{"formula": "Ni₂Sr₂SbAsN", "sg": "P1, triclinic", "xc": "HSE06 hybrid DFT", "remark": "doubtful: it includes the strain energy of another functional's geometry", "energy of mixing from Sr2Ni2As2N and Sr2Ni2Sb2N in the C2/m structure [meV/atom]": 15.63}